DFT results

At the transition-state theory on r2SCAN+rVV10 level, the reaction O-H* + MoOCl4 → O-MoOCl3* + HCl at a full inhibitor layer of bis(dimethylamino)dimethylsilane (bound by SiMe2(NMe2)2 + H* → SiC4H12N* + C2H7N; 1.8 per nm²), less one molecule per cell, on amorphous Al2O3 with 7.2×10¹⁴ OH/cm² (supercell area 1.11 nm², p_gas = 10 Pa) (remark: not checked against measurements; one patch of a glass that a learned potential made; the slab has a lower form; with estimated vibrations) shows an Arrhenius parameter Ea for the rate constant from the adsorbed state at 400 °C of 0.11 eV, a log10(ν / s⁻¹) of the reaction out of the adsorbed state at 400 °C of 13.2, a decadic logarithm of the rate coefficient in s⁻¹ for reaction out of the adsorbed state at 400 °C of 12.4 and a log10 of the probability of reaction per gas-surface collision at 400 °C of 0.0.

At the PBE0-D3(BJ)/SMD//B3LYP-D4 with no outer waters level, the aqueous equilibrium [Pd(H2O)4]²⁺ + C6H4N3⁻ ⇌ [Pd(C6H4N3)(H2O)3]⁺ + H2O (ligand, in any protonation state: benzotriazole) (remark: the same calculation in ωB97M-V/SMD missed its lab check; the method's mean absolute error on like measurements is 8.8 log units) shows a log K for binding at 25 °C of 22.9.

At the HSE06 on r2SCAN geometries level, a Ga atom (bonded to 4 O; 2.96 Å from the defect) at an O vacancy holding one H (charge -1; as H on metal; the missing O was bonded to 1 Ga and 2 Zn; nearest metals Ga at 1.8 Å, Zn at 2.0 Å, Zn at 2.7 Å, Ga at 3.0 Å and Ga at 3.3 Å) in a-InGaZnO4 (cooling rate 3 K/ps) (remark: such values missed their lab check; a learned potential made the glass; metals trap two of the electrons, and in HSE06 such forms are almost never as stable as charge +1; includes a lasting rearrangement of the glass) shows a gallium-71 quadrupolar coupling C_Q of 15.1 MHz.

According to RPBE-D3//r2SCAN+rVV10, BuPO3H2 adsorbed on Si(100)-(2×1), with one Cl on each dimer atom (coverage 0.42 per nm², intact) (remark: not checked against measurements; at best metastable, as a reacted form is lower in r2SCAN+rVV10; a bond of the surface opens) has an adsorption energy, defined as E(adsorbate/surface) − E(surface) − E(free adsorbate) of -0.37 eV.

At the r2SCAN+rVV10 level, the reaction CH3(g) + H* → CH4(g) (abstraction by a radical) at a surface Al atom on AlN (0001) face covered with adsorbed hydrogen (three-quarters of the surface atoms H-terminated, A = 1.00 nm² per cell) shows a q_Bader of the reacting Al atom at the TS of 2.43 e, a q_Bader of the reacting H atom at the TS of -0.45 e and a q_Bader of the reacting C atom at the TS of -0.55 e.

At the HSE06 on r2SCAN+rVV10 geometries level, monoclinic (P21/c) HfO2 with Y on 12.5% of the cation sites and F on 6.25% of the anion sites (stress-free, one quasi-random Hf28Y4O60F4 cell) (remark: not checked against measurements) shows a calculated energy gap (counting any defect levels) of 5.83 eV.

At the scalar-relativistic ωB97M-V level, a single gas-phase pair of neutral Ga and Pb atoms (lowest state found, E(AB) − E(A) − E(B)) (remark: not checked against measurements) shows a pair interaction energy at an interatomic distance of 0.8 Å of 555.5 eV, a pair interaction energy at an interatomic distance of 0.9 Å of 343.8 eV and a pair interaction energy at an interatomic distance of 1 Å of 214.7 eV.

According to ωB97M(2)//PBE0-D3(BJ), the gas-phase reaction Hf(NMe2)(OMe)3 → HfH(OMe)3 + MeN=CH2 (remark: not checked against measurements) has an enthalpy of reaction at 298 K of 184.3 kJ/mol.

According to PBEsol on r2SCAN+rVV10 geometries, an unsupported 8-cation-layer Hf0.5Zr0.5O2 (-101) slab cleaved from the monoclinic P21/c phase (cations ordered in alternating Hf and Zr planes, 4 H2O per surface, in-plane cell area 35 Å²) (remark: the same calculation in r2SCAN+rVV10 missed its lab check) has a specific surface energy (mean of both faces, relative to the crystal and free H2O at 0 K) of -0.71 J/m2 and a mean H2O uptake energy per molecule, relative to the adsorbate-free film (negative if downhill) of -1.154 eV.

According to LAK on r2SCAN geometries, a Ga atom (bonded to 4 O; 3.81 Å from the defect) at interstitial H (charge -1; as H on metal; nearest metals Ga at 1.7 Å, Ga at 1.8 Å, Ga at 2.3 Å, Ga at 2.8 Å and In at 3.3 Å) in amorphous ternary oxide containing indium and gallium in a mole ratio of 1 to 5 (remark: such values missed their lab check; a learned potential made the glass; usually not the lowest form at this charge) has a gallium-71 quadrupolar coupling C_Q of -18.2 MHz.

According to HSE06 ΔSCF on r2SCAN geometries, an O atom (neighbours Ga at 1.85 Å (which has 4 O), Ga at 1.96 Å (5 O), Zn at 2.08 Å (5 O), In at 2.19 Å (5 O)) in amorphous mixed oxide of indium, gallium and zinc in the atomic proportions 1:2:1 (sample 2, generated by quenching, no defect introduced) (remark: not checked against measurements; a learned potential made the glass) has an O 1s binding energy relative to the average for oxygen in the defect-free film of 0.33 eV.

According to ωB97X-D3(BJ), the gas-phase reaction HfI4 + N2H4 → Hf(NH2NH)I3 + HI has a Δ‡S at 298 K and 1 bar (singlet PES, referenced to separated reactants) of -152.0 J/(mol K) and a ΔZPVE from the separated reactants to the singlet TS of -11.5 kJ/mol.

At the PBE0-D3(BJ) on r2SCAN+rVV10 geometries level, one Ne atom in Si2N2O glass (single-cell bottleneck in a ring containing 6 silicon, 5 nitrogen and 1 oxygen atoms, center-to-nearest-atom distance 1.92 Å in the pristine glass, closest approach 2.19 Å between Ne and O) (remark: not checked against measurements; a learned potential made the glass) shows a bottleneck energy of the easiest permeation path through the glass, relative to the permeant in vacuum of 1.44 eV and an Ea for diffusion (highest transition state on the easiest route through the glass vs. the most stable site) of 1.55 eV.

According to r2SCAN+rVV10//rev-vdW-DF2, AlH2(a) → AlH(a) + H(a) on NiAl(110)-Al/Ni (remark: this method puts whole depositions too far uphill) has a reaction energy with each species adsorbed separately of -0.15 eV.

According to rev-vdW-DF2, gaseous Fe(thd)3 (from the crystal with space group C2/c, 4 formula units per primitive cell, hypothetical packing copied from the Sc analogue, an ordered model of a disordered crystal) has a μ of 1.82 D and a mean Fe-O bond length of 2.011 angstrom.

At the PBEsol level, the band of the bend of OH bonded to two Zr (the highest in wavenumber of 4 such; one mode per cell) at the reacting site after the step O-H* + MoO2Cl2 → O-MoO2Cl* + HCl on hydroxylated (-111) surface of monoclinic ZrO2 with 4.5 bridging OH groups per nm² (1.3 nm² supercell) (remark: such values missed their lab check in r2SCAN+rVV10; the product may have lower forms) shows a harmonic vibrational wavenumber ν̃ of 852 cm^-1.

According to r2SCAN, an O atom (bonded to 1 In, 1 Ga and 1 Zn; to 2 In, 1 Ga and 1 Zn without the defect; 1.54 Å from the defect) at interstitial H (charge +1; as a hydroxyl; nearest metals In at 2.3 Å, In at 2.6 Å, In at 2.7 Å, In at 2.7 Å and Ga at 3.0 Å) in amorphous mixed oxide of indium, gallium and zinc in the atomic proportions 2:2:1 (remark: such values missed their lab check; a learned potential made the glass; includes a lasting rearrangement of the glass) has a C_Q(¹⁷O) of -3.52 MHz and an electric-field-gradient (EFG) asymmetry η of 0.80.

According to PBEsol ΔSCF on r2SCAN+rVV10 geometries, an O atom (in C8H10O2Ru; bonded to C, and to Ti of the surface; O-C 1.19 Å, O-surface Ti 2.24 Å) of the adsorbed product of the step Ru(dmbd)(CO)3 → Ru(dmbd)(CO)2* + CO* (dmbd = 2,3-dimethylbutadiene) on clean TiN(100) surface (coverage = 0.86/nm2) (remark: not checked against measurements; the product may have lower forms) has an O 1s binding energy shift vs. C-bonded O in gaseous Ru(dmbd)(CO)3 after adding the work function of the surface without the adsorbate of -3.35 eV.

At the LC-ωPBE-D3(BJ)/SMD//B3LYP-D4 level, Si–Si bond scission by H2F3⁻ in water for the silicon model cluster Si(SiH3)F2–SiH3 (microsolvated by 3 extra waters, 1 mol/L etchant, associative route, not the most favorable path found) (remark: this method missed its lab check; rough, as a constrained structure stands in for a saddle) shows an activation free energy at 25 °C (largest rise from the reactants or any earlier minimum) of 90.1 kJ/mol.

According to r2SCAN, a metal with a share of the trapped electrons at interstitial H (charge -1; with two electrons trapped on metals) in amorphous mixed oxide of indium, gallium and zinc in the atomic proportions 1:1:2 (remark: such values missed their lab check, which had only other elements; a learned potential made the glass; some sites may ionize in a larger cell; some sites aren't minima in HSE06; most sites include a lasting rearrangement of the glass; most sites are probably less stable than at charge +1) has a ¹¹⁵In C_Q magnitude (mean of 20 In sites) of 295 MHz, a ¹¹⁵In C_Q magnitude (min. of 20 In sites) of 93 MHz, a ¹¹⁵In C_Q magnitude (max. of 20 In sites) of 411 MHz, a variability (1 SD) in the magnitude of the ¹¹⁵In QCC (C_Q) across 20 In-occupied sites of 97 MHz, a 8-site mean of the magnitude of C_Q = eQV_zz/h for In-115 bound to 3 O of 325 MHz and a 9-site mean of the magnitude of C_Q = eQV_zz/h for In-115 bound to 4 O of 308 MHz.

According to B2GP-PLYP-D3(BJ)//ωB97X-D3(BJ), the gas-phase ion-pair formation e⁻ + Hf(NH2)2(NMe2)2 → Hf(NH2)2(NMe2)⁺ + NMe2⁻ + e⁻ (remark: not checked against measurements) has a 0 K thermochemical limit for the reaction of 9.23 eV.

According to r2SCAN, an O atom (bonded to 2 In and 1 Ga; 2.82 Å from the defect) at interstitial H (charge +1; as a hydroxyl; nearest metals In at 2.4 Å, In at 2.5 Å, Ga at 2.6 Å, In at 2.8 Å and In at 3.0 Å) in amorphous mixed oxide of indium, gallium and zinc in the atomic proportions 2:1:1 (remark: such values missed their lab check; a learned potential made the glass) has a C_Q(¹⁷O) of 4.75 MHz and an electric-field-gradient (EFG) asymmetry η of 0.42.

According to PBE0-D3(BJ), gaseous Hf(NMe2)3(SH) has a r(Hf-N) between the central atom and the ligand of 2.016 angstrom, a r(Hf-S) between the central atom and the ligand of 2.485 angstrom, a q_IAO of the central Hf of 1.27 e and a QTAIM charge on the central Hf of 2.38 e.

According to RPBE ΔSCF on r2SCAN+rVV10 geometries, a Si atom (in HISi; bonded to H and I, and to O and Ru of the surface) of reacted SiH2I2 (split into HISi (on O and Ru), H (on Ru) and I (on Ru)) on Ru(0001), with a quarter layer of O in hcp hollows (2×2) (coverage 0.99 per nm²) (remark: not checked against measurements; other products may be lower) has an EB(Si 2p3/2) + Φ(adsorbate-free surface) − EB(Si 2p3/2, Si bonded to 2 H and 2 I in SiH2I2 gas) of -2.77 eV.

At the transition-state theory on rev-vdW-DF2//r2SCAN+rVV10 level, H2 adsorbed on amorphous Ta2O5 with 4.7 OH per nm², carrying the product of O-H* + MoF6 → O-MoF5* + HF (1.27 nm² cell) (remark: not checked against measurements; one patch of a glass that a learned potential made; the precursor's own reaction is doubtful; the slab has a lower form) shows a log10[k_des,mol (s⁻¹)] at 150 °C of 12.9, a log10[k_des,mol (s⁻¹)] at 250 °C of 12.9, a log10[k_des,mol (s⁻¹)] at 350 °C of 12.9 and a log10[k_des,mol (s⁻¹)] at 450 °C of 12.8.

At the rev-vdW-DF2 level, Ru_Mo in Mo(100) (site depth 4.6 Å) (remark: this method missed its lab check on pure metals) shows an E_f(Ru_Mo) with respect to solid Ru and Mo of 0.40 eV.

At the ωB97M-V//PBE0-D3(BJ) level, the gas-phase reaction GeCl2(NH2)2 → GeCl(NH2)2 + Cl shows a BDE at 298 K of 400.2 kJ/mol, a Gibbs free energy of reaction at 298 K and 1 bar of 357 kJ/mol, a Gibbs free energy of reaction at 500 K and 1 bar of 327 kJ/mol and a Gibbs free energy of reaction at 700 K and 1 bar of 297 kJ/mol.

At the r2SCAN-D4/SMD//B3LYP-D4 level, the H2O + Si(GeH3)2(OSiH3)2 reaction yielding Si(OH)(GeH3)(OSiH3)2 + GeH4 in water (purely implicit solvation in pure water, undissociated molecules at 1 M) (remark: checked against only a few measurements) shows a G(products) − G(reactants) at 25 °C of -108.9 kJ/mol.

At the optB88-vdW//rev-vdW-DF2 level, loss of one H atom from adsorbed CHNH to the surface, forming HCN* and H*, on Al-terminated RuAl(100) (remark: not checked against measurements) shows a reaction energy with each species adsorbed separately of 0.35 eV.

At the LAK on r2SCAN geometries level, an O atom (bonded to 2 In, 1 Ga and 1 Zn; to 1 In, 1 Ga and 1 Zn without the defect; 3.27 Å from the defect) at an O vacancy holding one H (charge +1; as H on metal; the missing O was bonded to 3 In; nearest metals In at 2.0 Å, In at 2.3 Å, In at 2.5 Å, Zn at 3.6 Å and In at 3.7 Å) in amorphous mixed oxide of indium, gallium and zinc in the atomic proportions 3:1:2 (remark: such values missed their lab check; a learned potential made the glass) shows a C_Q(¹⁷O) of -3.29 MHz.

According to HSE06, Lu2Au2In in P4/mbm, tetragonal (at the r2SCAN equilibrium geometry) has an areal ballistic conductance for transport normal to the (001) plane of 0.647 ×10¹⁵ S/m², an areal ballistic conductance for transport normal to the (100) plane of 0.296 ×10¹⁵ S/m², an areal ballistic conductance for transport normal to the (110) plane of 0.284 ×10¹⁵ S/m², an areal ballistic conductance for transport normal to the (101) plane of 0.617 ×10¹⁵ S/m² and an areal ballistic conductance for transport normal to the (111) plane of 0.594 ×10¹⁵ S/m².

At the B2GP-PLYP-D3(BJ)//ωB97X-D3(BJ) level, the gas-phase dissociation SiMe2(NiPr2) → SiMe2 + NiPr2 (remark: not checked against measurements) shows a BDE(0 K) of 2.85 eV.